DFT results

When an extra Cl atom in amorphous Mo2C (in one cell, at the highest saddle of the easiest endless path, with nearby atoms Mo 2.22, Mo 2.29, Mo 2.29, Mo 2.48, Mo 2.62 Å away, without zero-point energy) is calculated with r2SCAN (remark: not checked against measurements; an unconverged hop may be higher; for H in metallic glasses such barriers are mostly above the measured ones; a learned potential made the glass), the energy barrier to permeation per permeating atom measured from gas-phase Cl2 is 4.91 eV. We ran r2SCAN on an excess sulfur atom in a-W2N (mean of the supercells, without zero-point correction) (remark: not checked against measurements; the glass itself settled at a saddle, which makes this unsure; a cell of the glass isn't fully settled; the settled glass's own saddles weren't calculated, which makes the barrier unsure; an unconverged hop may be higher; leaves out a cell with no converged saddle; for H in metallic glasses such barriers are mostly above the measured ones; a learned potential made the glass) and found that its E_a,perm (per atom, vs. triplet S2 gas) is 2.25 eV. When an extra C atom in amorphous Ru37Ta37N26 (in one cell, at the highest saddle of the easiest endless path, with nearby atoms Ru 1.85, Ru 1.87, Ta 2.30, Ta 2.50, Ta 2.51 Å away, without zero-point energy) is calculated with PBEsol on rescaled r2SCAN geometries (remark: not checked against measurements; a cell of the glass isn't fully settled; the settled glass's own saddles weren't calculated, which makes the barrier unsure; for H in metallic glasses such barriers are mostly above the measured ones; a learned potential made the glass), the activation energy of permeability per atom relative to diamond is 1.47 eV and the E_a for diffusion is 2.15 eV. When an extra S atom in amorphous Ta2N (in one cell, at the highest saddle of the easiest endless path, with nearby atoms Ta 2.23, Ta 2.26, Ta 2.30, Ta 2.53, Ta 2.68 Å away, without zero-point energy) is calculated with r2SCAN (remark: not checked against measurements; for H in metallic glasses such barriers are mostly above the measured ones; a learned potential made the glass), the E_a,perm (per atom, vs. triplet S2 gas) is 1.38 eV. We ran PBEsol on rescaled r2SCAN geometries on an excess hydrogen atom in a-Ta50C25N25 (in one cell, at the highest saddle of the easiest endless path, with nearby atoms Ta 1.74, Ta 1.75, N 1.89, Ta 2.06 Å away, without zero-point energy) (remark: not checked against measurements; for H in metallic glasses such barriers are mostly above the measured ones; a learned potential made the glass) and found that its energy barrier to permeation per permeating atom measured from gas-phase H2 is 0.84 eV and its E_a for diffusion is 1.46 eV. When an excess nitrogen atom in a-Ru72B28 (single supercell, highest transition state along the optimal percolating route, d(B) = 1.57 Å, d(Ru) = 2.01, 2.01, 2.02, 2.04, 2.49 Å, no ZPE) is calculated with r2SCAN (remark: not checked against measurements; an unconverged hop may be higher; for H in metallic glasses such barriers are mostly above the measured ones; a learned potential made the glass), the energy barrier to permeation per permeating atom measured from gas-phase N2 is 1.86 eV. We ran r2SCAN on an excess fluorine atom in a-Cu50Ta50 (in one cell, at the highest saddle of the easiest endless path, with nearby atoms Cu 2.05, Ta 2.06, Cu 2.38 Å away, without zero-point energy) (remark: not checked against measurements; for H in metallic glasses such barriers are mostly above the measured ones; a learned potential made the glass) and found that its energy barrier to permeation per permeating atom measured from gas-phase F2 is -1.11 eV and its E_a for diffusion is 1.19 eV. When an excess carbon atom in a-Mo2C (in one cell, at the highest saddle of the easiest endless path, with nearby atoms C 1.41, Mo 2.05, Mo 2.07, Mo 2.08, Mo 2.60 Å away, without zero-point energy) is calculated with RPBE on rescaled r2SCAN geometries (remark: not checked against measurements; exchange with the host's own atoms wasn't searched, and may be easier; for H in metallic glasses such barriers are mostly above the measured ones; a learned potential made the glass), the activation energy of permeability per atom relative to diamond is 2.26 eV and the E_a for diffusion is 2.33 eV. We ran r2SCAN on an excess sulfur atom in a-Ti37Al27C36 (mean of the supercells, without zero-point correction) (remark: not checked against measurements; a cell of the glass isn't fully settled; the settled glass's own saddles weren't calculated, which makes the barrier unsure; for H in metallic glasses such barriers are mostly above the measured ones; a learned potential made the glass) and found that its E_a,perm (per atom, vs. triplet S2 gas) is 0.02 eV. When an excess nitrogen atom in a-Ru80P20 (in one cell, at the highest saddle of the easiest endless path, with nearby atoms Ru 1.92, Ru 1.92, Ru 1.99, Ru 2.31, Ru 2.45 Å away, without zero-point energy) is calculated with PBEsol on rescaled r2SCAN geometries (remark: not checked against measurements; for H in metallic glasses such barriers are mostly above the measured ones; a learned potential made the glass), the energy barrier to permeation per permeating atom measured from gas-phase N2 is 1.34 eV and the E_a for diffusion is 1.01 eV. When an extra N atom in amorphous Ru37Ta37N26 (mean over cells, without zero-point energy) is calculated with PBEsol on rescaled r2SCAN geometries (remark: not checked against measurements; exchange with the host's own atoms wasn't searched, and may be easier; for H in metallic glasses such barriers are mostly above the measured ones; a learned potential made the glass), the energy barrier to permeation per permeating atom measured from gas-phase N2 is 0.71 eV and the E_a for diffusion is 2.10 eV. When an excess bromine atom in a-TaN (in one cell, at the highest saddle of the easiest endless path, with nearby atoms Ta 2.48, N 2.55, Ta 2.56, Ta 2.68, Ta 2.77, Ta 2.79, Ta 2.79, Ta 3.07 Å away, without zero-point energy) is calculated with r2SCAN (remark: not checked against measurements; a cell of the glass isn't fully settled; the settled glass's own saddles weren't calculated, which makes the barrier unsure; for H in metallic glasses such barriers are mostly above the measured ones; a learned potential made the glass), the energy barrier to permeation per permeating atom measured from gas-phase Br2 is 5.20 eV. When an excess oxygen atom in a-TaB2 (single model, transition state limiting the easiest long-range path, neighbours B (1.40 Å), Ta (1.99 Å), Ta (2.03 Å), ZPE not included) is calculated with PBEsol on rescaled r2SCAN geometries (remark: not checked against measurements; an unconverged hop may be higher; for H in metallic glasses such barriers are mostly above the measured ones; a learned potential made the glass), the E_a,perm (per atom, vs. triplet O2 gas) is 0.04 eV and the E_a for diffusion is 2.44 eV. We ran r2SCAN on an excess boron atom in a-WN (single model, transition state limiting the easiest long-range path, neighbours N (1.46 Å), W (2.07 Å), W (2.15 Å), W (2.39 Å), ZPE not included) (remark: not checked against measurements; an unconverged hop may be higher; for H in metallic glasses such barriers are mostly above the measured ones; a learned potential made the glass) and found that its activation energy for B permeation per atom, with respect to α-rhombohedral B is 1.98 eV. We ran r2SCAN on an excess chlorine atom in a-Ta50C25N25 (in one cell, at the highest saddle of the easiest endless path, with nearby atoms Ta 2.34, Ta 2.35, Ta 2.35, N 2.57, Ta 2.57 Å away, without zero-point energy) (remark: not checked against measurements; for H in metallic glasses such barriers are mostly above the measured ones; a learned potential made the glass) and found that its energy barrier to permeation per permeating atom measured from gas-phase Cl2 is 2.94 eV. We ran PBEsol on rescaled r2SCAN geometries on an excess nitrogen atom in a-Ta4N (in one cell, at the highest saddle of the easiest endless path, with nearby atoms Ta 2.02, Ta 2.12, Ta 2.15, Ta 2.33, Ta 2.33 Å away, without zero-point energy) (remark: not checked against measurements; exchange with the host's own atoms wasn't searched, and may be easier; for H in metallic glasses such barriers are mostly above the measured ones; a learned potential made the glass) and found that its energy barrier to permeation per permeating atom measured from gas-phase N2 is -0.92 eV and its E_a for diffusion is 2.10 eV. When an excess sulfur atom in a-TiN (in one cell, at the highest saddle of the easiest endless path, with nearby atoms Ti 2.22, Ti 2.25, Ti 2.32, Ti 2.39, Ti 2.47 Å away, without zero-point energy) is calculated with PBEsol on rescaled r2SCAN geometries (remark: not checked against measurements; an unconverged hop may be higher; for H in metallic glasses such barriers are mostly above the measured ones; a learned potential made the glass), the E_a,perm (per atom, vs. triplet S2 gas) is 1.53 eV. We ran r2SCAN on an excess argon atom in a-Ta36Si14N50 (in one cell, at the highest saddle of the easiest endless path, with nearby atoms N 2.45, N 2.46, Ta 2.52, N 2.54, N 2.56, Ta 2.58, Ta 2.64, Ta 3.09 Å away, without zero-point energy) (remark: not checked against measurements; the chain of hops may not join up in DFT; for H in metallic glasses such barriers are mostly above the measured ones; a learned potential made the glass) and found that its E_a,perm per atom (Ar gas reference) is 8.30 eV. When an extra Ar atom in amorphous Ta4N5 (in one cell, at the highest saddle of the easiest endless path, with nearby atoms Ta 2.41, N 2.42, N 2.46, N 2.46, Ta 2.47, N 2.49, N 2.60, N 2.65, Ta 2.79, Ta 2.85, Ta 2.88, Ta 3.06 Å away, without zero-point energy) is calculated with RPBE on rescaled r2SCAN geometries (remark: not checked against measurements; a cell of the glass isn't fully settled; the settled glass's own saddles weren't calculated, which makes the barrier unsure; for H in metallic glasses such barriers are mostly above the measured ones; a learned potential made the glass), the E_a,perm per atom (Ar gas reference) is 8.80 eV. We ran RPBE on rescaled r2SCAN geometries on an excess sulfur atom in a-Ru50Ta50 (in one cell, at the highest saddle of the easiest endless path, with nearby atoms Ru 2.15, Ru 2.21, Ta 2.37, Ru 2.38, Ta 2.52, Ta 2.55, Ta 2.71 Å away, without zero-point energy) (remark: not checked against measurements; the chain of hops may not join up in DFT; for H in metallic glasses such barriers are mostly above the measured ones; a learned potential made the glass) and found that its E_a,perm (per atom, vs. triplet S2 gas) is 0.55 eV and its E_a for diffusion is 2.12 eV. We ran r2SCAN on an excess boron atom in a-Ti37Al27C36 (in one cell, at the highest saddle of the easiest endless path, with nearby atoms Al 2.01, Al 2.03, Al 2.20, Al 2.29, Ti 2.29 Å away, without zero-point energy) (remark: not checked against measurements; for H in metallic glasses such barriers are mostly above the measured ones; a learned potential made the glass) and found that its activation energy for B permeation per atom, with respect to α-rhombohedral B is 1.70 eV. We ran RPBE on rescaled r2SCAN geometries on an excess fluorine atom in a-Ti42C17N41 (in one cell, at the highest saddle of the easiest endless path, with nearby atoms Ti 2.05, Ti 2.13, Ti 2.28, Ti 2.36 Å away, without zero-point energy) (remark: not checked against measurements; for H in metallic glasses such barriers are mostly above the measured ones; a learned potential made the glass) and found that its energy barrier to permeation per permeating atom measured from gas-phase F2 is -1.50 eV. When an excess chlorine atom in a-Ta4N (in one cell, at the highest saddle of the easiest endless path, with nearby atoms Ta 2.26, Ta 2.26, Ta 2.40, Ta 2.44 Å away, without zero-point energy) is calculated with RPBE on rescaled r2SCAN geometries (remark: not checked against measurements; for H in metallic glasses such barriers are mostly above the measured ones; a learned potential made the glass), the energy barrier to permeation per permeating atom measured from gas-phase Cl2 is 2.47 eV. We ran PBEsol on rescaled r2SCAN geometries on an excess hydrogen atom in a-Ru72B28 (mean of the supercells, without zero-point correction) (remark: the same calculation in r2SCAN missed its lab check on diffusion barriers; for H in metallic glasses such barriers are mostly above the measured ones; a learned potential made the glass) and found that its energy barrier to permeation per permeating atom measured from gas-phase H2 is 0.57 eV and its E_a for diffusion is 0.76 eV. We ran PBEsol on rescaled r2SCAN geometries on an excess helium atom in a-Ti35Al15N50 (in one cell, at the highest saddle of the easiest endless path, with nearby atoms Ti 1.81, Ti 1.93, N 2.02, N 2.08 Å away, without zero-point energy) (remark: not checked against measurements; for H in metallic glasses such barriers are mostly above the measured ones; a learned potential made the glass) and found that its E_a,perm per atom (He gas reference) is 2.77 eV and its E_a for diffusion is 1.89 eV. When an excess oxygen atom in a-Cu50Ta50 (mean of the supercells, without zero-point correction) is calculated with RPBE on rescaled r2SCAN geometries (remark: not checked against measurements; for H in metallic glasses such barriers are mostly above the measured ones; a learned potential made the glass), the E_a,perm (per atom, vs. triplet O2 gas) is -1.72 eV.